{"formula": "α-cristobalite SiO₂(101) surface with 4.9 single silanol groups per nm²", "case": "band of the O-H stretch of weakly hydrogen-bonded OH bonded to Si (the lower in wavenumber of 2 such; one mode per cell) at the reacting site before the step Zr-O-H* + HfCl4 → Zr-O-HfCl3* + HCl (earlier: ZrCl4 binds at O-H and loses Cl as HCl, then H2O replaces the grafted group's Cl with OH, releasing HCl (three times)), cell area 1.6 nm²", "xc": "PBEsol", "remark": "not checked against measurements", "infrared intensity (per cell, field normal to the surface) [km/mol]": 14}
{"formula": "4H-carborundum", "sg": "P6₃mc", "case": "pair made of a vacancy on the C sublattice and a substitutional F impurity at the C site, one C(h) and one C(k) site, total magnetic moment 1 μB in charge state +2 and 0 μB in charge state +1, metastable configuration for charge +2", "xc": "HSE06", "remark": "it has rearranged away from the named sites; such values missed their lab check", "relaxation energy (charge +2, from the geometry of charge +1) [eV]": 0.62, "Huang Rhys factor (charge +2, from the geometry of charge +1)": 17, "effective phonon energy (charge +2, along the +2/+1 configuration coordinate) [meV]": 33, "relaxation energy (charge +1, from the geometry of charge +2) [eV]": 0.59, "Huang Rhys factor (charge +1, from the geometry of charge +2)": 15, "effective phonon energy (charge +1, along the +2/+1 configuration coordinate) [meV]": 36}
{"formula": "5-layer stack of BN in Ab Ba Cb Bc Cb stacking", "case": "stacking listed bottom to top, anions in uppercase", "xc": "optB86b-vdW", "remark": "not checked against measurements; this method probably binds layers somewhat too strongly", "interlayer binding energy (per interface) [meV/Å²]": 25.41}
{"formula": "outward diffusion of S at the Si/Ti-terminated Ti5Si3(0001) surface", "case": "2.1 S atoms/nm², from its most stable site 2.15 to 4.3 Å deep to that up to 2.15 Å deep", "xc": "r2SCAN+rVV10 + harmonic transition-state theory on rescaled rev-vdW-DF2 geometries and vibrations", "remark": "not checked against measurements; the slab may have a lower magnetic state", "log10 of the rate constant in s⁻¹ (200 °C)": -29.0, "log10 of the rate constant in s⁻¹ (300 °C)": -21.7, "log10 of the rate constant in s⁻¹ (400 °C)": -16.6}
{"formula": "conversion of adsorbed C₂H₅ and adsorbed oxygen into adsorbed C₂H₄ and adsorbed OH on Ir(100)", "xc": "optB88-vdW//rev-vdW-DF2", "remark": "not checked against measurements", "reaction energy (each species adsorbed separately) [eV]": -0.55}
{"formula": "adsorbate layer of CN on NiAl(100) with Al termination", "case": "surface cell area 1.0 nm²", "xc": "rev-vdW-DF2", "remark": "not checked against measurements", "mean formation energy per adsorbate (9.0 per nm², against CH4(g), NH3(g) and H2(g)) [eV]": 2.19}
{"formula": "amorphous oxide with a metal composition of In:Ga:Zn = 3:1:1", "case": "metal atom (of those within 4 Å) whose 1s level changes most at interstitial H (charge +1)", "xc": "r²SCAN", "remark": "such values missed their lab check, which had only other elements; a learned potential made the glass; some sites aren't minima in HSE06; some sites include a lasting rearrangement of the glass", "size of the quadrupole coupling C_Q of ¹¹⁵In (mean over 22 sites where that is In) [MHz]": 226, "size of the quadrupole coupling C_Q of ¹¹⁵In (lowest of 22 sites where that is In) [MHz]": 146, "size of the quadrupole coupling C_Q of ¹¹⁵In (highest of 22 sites where that is In) [MHz]": 383, "scatter (1σ) of the size of the quadrupole coupling C_Q of ¹¹⁵In (over 22 sites where that is In) [MHz]": 64, "size of the quadrupole coupling C_Q of ¹¹⁵In (mean over the 8 sites where it's bonded to 5 O) [MHz]": 244, "size of the quadrupole coupling C_Q of ¹¹⁵In (mean over the 13 sites where it's bonded to 6 O) [MHz]": 209}
{"formula": "ZrSi2", "sg": "Cmcm", "case": "Sn migration by the vacancy mechanism, on Si's site, paired with a vacancy of Si, axes c < a < b, rich limits set by the pure elements or spontaneous vacancies, ignoring other compounds", "xc": "PBEsol on r2SCAN geometries", "remark": "the same calculation in r2SCAN missed its lab check; diffusion in real samples may be far faster", "activation energy of diffusion with equilibrium vacancies (Zr-rich) [eV]": 0.94, "activation energy of diffusion with equilibrium vacancies (Si-rich) [eV]": 2.08}